According to RPBE//r2SCAN+rVV10, the etch step HF(g) → F (on 2 Hf) + H (on 1 O) (HF splitting its H-F bond, starting over Hf and O) on bare monoclinic HfO2(001) (1.06 nm² cell) (remark: not checked against measurements; other bonds change too; the surface is metastable, as it has a lower form) has an energy of the lowest-lying product found for the same dissociation relative to the separated reactants (connectivity may differ from that written) of -2.38 eV.
According to ωB97M-V//r2SCAN+rVV10, the etch step HBr(g) → Br (on 1 Ti) + H (on 1 O) (HBr splitting its H-Br bond, starting over Ti and O) on hydroxylated anatase TiO<sub>2</sub> (001) surface, 4.7 terminal OH nm⁻² (1.28 nm² surface cell) (remark: not checked against measurements; other bonds change too) has an energy of the lowest-lying product found for the same dissociation relative to the separated reactants (connectivity may differ from that written) of -0.64 eV.